DFT results

| crystal | symmetry | system | functional | result |
|---|---|---|---|---|
| rhombohedral Bi | R-3m | +3% uniaxial strain along [1-100] | BEEF-vdW | lowest zone-center optical phonon frequency (negative if imaginary) 60.51 cm⁻¹ |
| Pb3MgSe2Te2 | R3m | - | GGA-PBEsol | mh* (harmonic average over directions) 0.145 m0; GH 25.38 GPa; Hill Young's modulus EH 65.19 GPa; stiffness matrix element C11 80.33 GPa; stiffness matrix element C12 31.73 GPa |